Calculated properties

intermetallic Ta4Mo3Pt (space group Pmmm, no. 47) / SCAN+rVV10 / near-Fermi-level density of states (DOS, window half-width ≈ 0.4 eV) 0.561 states/eV per atom
Mn2FeCoHfZrSi4 (space group P2) / DFT (PBEsol) / near-Fermi-level density of states (DOS, window half-width ≈ 0.4 eV) 0.744 states/eV per atom / spin polarization near the Fermi level -36.53 % / Voigt–Reuss–Hill shear modulus 84.69 GPa / Young's modulus (Voigt–Reuss–Hill average) 221.0 GPa / ω_max(Γ) of the simulation cell 512.1 1/cm / largest on-site spin moment 1.716 Bohr magnetons
intermetallic MnRh2In (space group R-3m, no. 166) / hybrid DFT (HSE06) / near-Fermi-level density of states (DOS, window half-width ≈ 0.4 eV) 0.325 states/eV per atom / largest on-site spin moment 4.401 Bohr magnetons
ZrS (space group P4/nmm) / WC / near-Fermi-level density of states (DOS, window half-width ≈ 0.4 eV) 0.628 states/eV per atom
Pd2CuAl (space group Fmmm) / DFT (PBEsol) / near-Fermi-level density of states (DOS, window half-width ≈ 0.4 eV) 0.252 states/eV per atom
intermetallic Pt2RhAuZn2 (space group I4/mmm, no. 139) / DFT (PBEsol) / near-Fermi-level density of states (DOS, window half-width ≈ 0.4 eV) 0.697 states/eV per atom / Voigt–Reuss–Hill shear modulus 48.01 GPa / Young's modulus (Voigt–Reuss–Hill average) 133.7 GPa / ω_max(Γ) of the simulation cell 226.9 1/cm / mixing enthalpy with respect to P4/mmm Pt3AuZn2 and P4/mmm Rh3AuZn2 -0.084 meV atom⁻¹ / Poisson's ratio νH in the Hill approximation 0.393
WCuIrRh (space group F222) / OFR2 / near-Fermi-level density of states (DOS, window half-width ≈ 0.4 eV) 0.465 states/eV per atom
WRhO4 (space group Cmmm) / AM05 / near-Fermi-level density of states (DOS, window half-width ≈ 0.4 eV) 0.280 states/eV per atom
W3SnS7Se (space group P3m1, no. 156) / rVV10 / near-Fermi-level density of states (DOS, window half-width ≈ 0.4 eV) 0.083 states/eV per atom / Voigt–Reuss–Hill shear modulus 21.85 GPa / Young's modulus (Voigt–Reuss–Hill average) 57.82 GPa / C11 189.2 GPa / C12 53.76 GPa / C13 12.72 GPa
MgZrRh (space group P4/nmm) / hybrid DFT (HSE06) / near-Fermi-level density of states (DOS, window half-width ≈ 0.4 eV) 0.439 states/eV per atom
CdZn2OTe2 (space group Imm2, no. 44) / DFT (PBEsol) / near-Fermi-level density of states (DOS, window half-width ≈ 0.4 eV) 0.074 states/eV per atom / ω_max(Γ) of the simulation cell 350.0 1/cm
intermetallic Ag3Cu2 (space group C2/m, no. 12) / vdW-DF-cx / near-Fermi-level density of states (DOS, window half-width ≈ 0.4 eV) 0.271 states/eV per atom
NbReMo2Se8 (niobium rhenium molybdenum selenide) (space group Pmm2, no. 25), +3% biaxial strain in the (010) plane, other dimensions held / hybrid DFT (HSE06) / near-Fermi-level density of states (DOS, window half-width ≈ 0.4 eV) 0.268 states/eV per atom
LaCl (lanthanum chloride) (space group C2/m, no. 12) / rVV10 / near-Fermi-level density of states (DOS, window half-width ≈ 0.4 eV) 1.160 states/eV per atom / ω_max(Γ) of the simulation cell 227.0 1/cm
Ga2BNAs2 (space group Cm) / HSEsol / near-Fermi-level density of states (DOS, window half-width ≈ 0.4 eV) 0.057 states/eV per atom
HfWTiN3 (hafnium tungsten titanium nitride) (space group P-3m1, no. 164), on the lattice of HfZrTiN3 / DFT (LDA) / near-Fermi-level density of states (DOS, window half-width ≈ 0.4 eV) 0.509 states/eV per atom
intermetallic Sc6NiRu2Ir3 (space group C2/m, no. 12), +3% uniaxial strain along [010] / DFT (PBEsol) / near-Fermi-level density of states (DOS, window half-width ≈ 0.4 eV) 0.360 states/eV per atom / energy relative to the unstrained structure 9.115 meV atom⁻¹ / axial stress under uniaxial loading (tensile positive) 5.868 GPa
Ti3Nb3Al2C4 (space group P-3m1) / DFT (r2SCAN) / near-Fermi-level density of states (DOS, window half-width ≈ 0.4 eV) 0.299 states/eV per atom
Zr2Ta2SiGe (space group Imma, no. 74), +1% biaxial strain in the (001) plane / OFR2 / near-Fermi-level density of states (DOS, window half-width ≈ 0.4 eV) 0.441 states/eV per atom
TiVC (titanium vanadium carbide) (space group I-42d, no. 122) / DFT (LDA) / near-Fermi-level density of states (DOS, window half-width ≈ 0.4 eV) 0.552 states/eV per atom
MgCu2O3 (space group Pmmn) / hybrid DFT (HSE06) / near-Fermi-level density of states (DOS, window half-width ≈ 0.4 eV) 0.227 states/eV per atom
intermetallic CaY2Al9 (space group R-3m, no. 166) / M06-SX / near-Fermi-level density of states (DOS, window half-width ≈ 0.4 eV) 0.328 states/eV per atom
Ag4Pb2S2Te3Se (space group P1, no. 1) / AM05 / near-Fermi-level density of states (DOS, window half-width ≈ 0.4 eV) 0.592 states/eV per atom
In2Ga2Sb3As (space group P4mm, no. 99) / DFT (PBEsol) / near-Fermi-level density of states (DOS, window half-width ≈ 0.4 eV) 0.381 states/eV per atom / ω_max(Γ) of the simulation cell 176.2 1/cm
HfPtSe2Te2 (space group C2/m, no. 12) / hybrid DFT (HSE06) / near-Fermi-level density of states (DOS, window half-width ≈ 0.4 eV) 0.137 states/eV per atom
intermetallic Mg2CdSc6Ga3 (space group Cmmm, no. 65) / DFT (PBEsol) / near-Fermi-level density of states (DOS, window half-width ≈ 0.4 eV) 0.737 states/eV per atom
InTaSe4 (indium tantalum selenide) (space group P2/c, no. 13) / vdW-DF3-opt1 / near-Fermi-level density of states (DOS, window half-width ≈ 0.4 eV) 0.237 states/eV per atom
Nb2SbAu9 (space group P-3m1, no. 164) / rVV10 (remark: doubtful: a missing or small moment may come from starting with too little spin, or none) / near-Fermi-level density of states (DOS, window half-width ≈ 0.4 eV) 0.919 states/eV per atom
NiAs-type IrSn (space group P63/mmc, no. 194) / r²SCAN+SOC / near-Fermi-level density of states (DOS, window half-width ≈ 0.4 eV) 0.490 states/eV per atom
Hf4VS6Se4 (space group P3m1, no. 156) / HSE06+D3(BJ) / near-Fermi-level density of states (DOS, window half-width ≈ 0.4 eV) 0.111 states/eV per atom / spin polarization near the Fermi level 72.23 % / largest on-site spin moment 1.680 Bohr magnetons
intermetallic MoRuAu (space group Fmm2, no. 42) / vdW-DF-C09 / near-Fermi-level density of states (DOS, window half-width ≈ 0.4 eV) 0.806 states/eV per atom
NbPtMo2S8 (niobium platinum molybdenum sulfide) (space group P-6m2, no. 187) / BEEF-vdW / near-Fermi-level density of states (DOS, window half-width ≈ 0.4 eV) 0.411 states/eV per atom